{"formula": "CrV2O3", "sg": "#123", "case": "no spin", "xc": "PBE", "shear modulus [GPa]": 147, "Young's modulus [GPa]": 373}
{"formula": "Cs2SrCl4", "sg": "#139", "xc": "r2SCAN0", "net magnetic moment [μB/atom]": 0.00}
{"formula": "1T-zirconium disulfide", "xc": "r2SCAN+rVV10", "net magnetic moment [μB/atom]": 0.00}
{"formula": "CsNaThF6", "sg": "R-3", "xc": "r2SCAN", "net magnetic moment [μB/atom]": 0.00}
{"formula": "molybdenum oxytribromide", "sg": "#102", "xc": "r2SCAN+rVV10", "computed band gap [eV]": 0.75}
{"formula": "MnO(OH)2", "sg": "Cc", "xc": "r2SCAN+U+rVV10", "formation energy [eV/atom]": -1.39}
{"formula": "Pa2Mo3Al", "sg": "#194", "xc": "PBE", "net magnetic moment [μB/atom]": 0.00}
{"formula": "V2W2GeC3", "sg": "#187", "xc": "r2SCAN", "density [g/cm³]": 10.86, "energy above competing phases [meV/atom]": 91, "cohesive energy [eV/atom]": 6.77, "states at Fermi level [per eV per atom]": 0.55}